First-principles data

1. cubic HfN (space group Fm-3m, #225), dissolved Rh, rich limits from the elemental reference phases or the onset of spontaneous vacancy formation, neglecting secondary compound phases: RPBE on r²SCAN geometries (remark: not checked against measurements) equilibrium activation energy of diffusion as an interstitial, from its most stable site (Hf-rich) 5.93 eV, equilibrium activation energy of diffusion as an interstitial, from its most stable site (N-rich) 6.51 eV
2. Ti2N (space group P42/mnm), dissolved Ir, rich limits set by the pure elements or spontaneous vacancies, ignoring other compounds: RPBE on r²SCAN geometries (remark: not checked against measurements; a lower, disordered structure isn't counted; this route is in doubt) equilibrium activation energy of diffusion as an interstitial, from its most stable site (Ti-rich) 2.12 eV, equilibrium activation energy of diffusion as an interstitial, from its most stable site (N-rich) 3.90 eV
3. cubic NbC (space group Fm-3m, #225), dissolved Ta, rich limits from the elemental reference phases or the onset of spontaneous vacancy formation, neglecting secondary compound phases: optB86b-vdW on r²SCAN geometries (remark: not checked against measurements; this route is in doubt) equilibrium activation energy of diffusion as an interstitial, from its most stable site (Nb-rich) 12.00 eV, equilibrium activation energy of diffusion as an interstitial, from its most stable site (C-rich) 12.12 eV
4. cubic TiN (space group Fm-3m, #225), dissolved Ga, rich limits from the elemental reference phases or the onset of spontaneous vacancy formation, neglecting secondary compound phases: optB86b-vdW on r²SCAN geometries (remark: not checked against measurements) equilibrium activation energy of diffusion as an interstitial, from its most stable site (Ti-rich) 8.16 eV, equilibrium activation energy of diffusion as an interstitial, from its most stable site (N-rich) 10.67 eV
5. orthorhombic MoN (space group Pnma, #62), dissolved Ge, rich limits from the elemental reference phases or the onset of spontaneous vacancy formation, neglecting secondary compound phases: DFT (r2SCAN) (remark: not checked against measurements; the perfect host can distort, which makes this less sure; this route is in doubt) equilibrium activation energy of diffusion as an interstitial, from its most stable site (Mo-rich) 6.65 eV, equilibrium activation energy of diffusion as an interstitial, from its most stable site (N-rich) 7.67 eV
6. cubic W (space group Pm-3n, #223), dissolved Be: DFT (r2SCAN) (remark: this method missed its lab check) equilibrium activation energy of diffusion as an interstitial, from its most stable site 2.97 eV
7. TiB2 (space group P6/mmm), dissolved Ga, rich limits set by the pure elements or spontaneous vacancies, ignoring other compounds: optB86b-vdW on r²SCAN geometries (remark: not checked against measurements; may not be converged with the cell's size; this route is in doubt) equilibrium activation energy of diffusion as an interstitial, from its most stable site (Ti-rich) 9.42 eV, equilibrium activation energy of diffusion as an interstitial, from its most stable site (B-rich) 9.70 eV
8. ZrSi2 (space group Cmcm), dissolved Al, rich limits set by the pure elements or spontaneous vacancies, ignoring other compounds: optB86b-vdW on r²SCAN geometries (remark: not checked against measurements) equilibrium activation energy of diffusion as an interstitial, from its most stable site (Zr-rich) 5.05 eV, equilibrium activation energy of diffusion as an interstitial, from its most stable site (Si-rich) 4.05 eV
9. hexagonal TaSi2 (space group P6_222, #180), dissolved Ga, rich limits from the elemental reference phases or the onset of spontaneous vacancy formation, neglecting secondary compound phases: PBEsol on r²SCAN geometries (remark: not checked against measurements) equilibrium activation energy of diffusion as an interstitial, from its most stable site (Ta-rich) 5.38 eV, equilibrium activation energy of diffusion as an interstitial, from its most stable site (Si-rich) 4.51 eV
10. Ni2Si (space group Pnma), dissolved V, rich limits set by the pure elements or spontaneous vacancies, ignoring other compounds: DFT (r2SCAN) (remark: not checked against measurements) equilibrium activation energy of diffusion as an interstitial, from its most stable site (Ni-rich) 4.74 eV, equilibrium activation energy of diffusion as an interstitial, from its most stable site (Si-rich) 4.91 eV
11. cubic Mo3Si (space group Pm-3n, #223), dissolved W, rich limits from the elemental reference phases or the onset of spontaneous vacancy formation, neglecting secondary compound phases: optB86b-vdW on r²SCAN geometries (remark: not checked against measurements) equilibrium activation energy of diffusion as an interstitial, from its most stable site (Mo-rich) 8.53 eV, equilibrium activation energy of diffusion as an interstitial, from its most stable site (Si-rich) 8.94 eV
12. WSi2 (space group I4/mmm), dissolved Cd, rich limits set by the pure elements or spontaneous vacancies, ignoring other compounds: RPBE on r²SCAN geometries (remark: not checked against measurements; may not be converged with the cell's size; a lower, disordered structure isn't counted; this route is in doubt) equilibrium activation energy of diffusion as an interstitial, from its most stable site (W-rich) 6.92 eV, equilibrium activation energy of diffusion as an interstitial, from its most stable site (Si-rich) 6.47 eV
13. orthorhombic TiSi2 (space group Cmcm, #63), dissolved Fe, rich limits from the elemental reference phases or the onset of spontaneous vacancy formation, neglecting secondary compound phases: DFT (r2SCAN) (remark: not checked against measurements; this route is in doubt) equilibrium activation energy of diffusion as an interstitial, from its most stable site (Ti-rich) 4.68 eV, equilibrium activation energy of diffusion as an interstitial, from its most stable site (Si-rich) 4.04 eV
14. RhSi (space group Pnma), dissolved Na, rich limits set by the pure elements or spontaneous vacancies, ignoring other compounds: optB86b-vdW on r²SCAN geometries (remark: not checked against measurements) equilibrium activation energy of diffusion as an interstitial, from its most stable site (Rh-rich) 3.65 eV, equilibrium activation energy of diffusion as an interstitial, from its most stable site (Si-rich) 3.45 eV
15. hexagonal Zr (space group P6_3/mmc, #194), dissolved Li: PBEsol on r²SCAN geometries (remark: the same calculation in r2SCAN missed its lab check) equilibrium activation energy of diffusion as an interstitial, from its most stable site 1.81 eV
16. cubic Ni3Si (space group Pm-3m, #221), dissolved Mg, rich limits from the elemental reference phases or the onset of spontaneous vacancy formation, neglecting secondary compound phases: optB86b-vdW on r²SCAN geometries (remark: not checked against measurements) equilibrium activation energy of diffusion as an interstitial, from its most stable site (Ni-rich) 5.58 eV, equilibrium activation energy of diffusion as an interstitial, from its most stable site (Si-rich) 5.16 eV